We ran rev-vdW-DF2 on the band of the antisymmetric N-C stretch of CH3 bonded to N (mixed with the rock of CH3 bonded to N; the lower in wavenumber of 2 such; one mode per cell) at the reacting site after the step O-HfCl3* + Me2NNH2 → O-HfCl2(NHNMe2)* + HCl (earlier: HfCl4 binds at O-H and loses Cl as HCl) on α-cristobalite SiO<sub>2</sub>(101) surface with 4.9 single silanol groups per nm² (1.6 nm² cell) (remark: not checked against measurements; the product may have lower forms) and found that its IR intensity per cell from the dynamic dipole normal to the surface is 4.5 km/mol.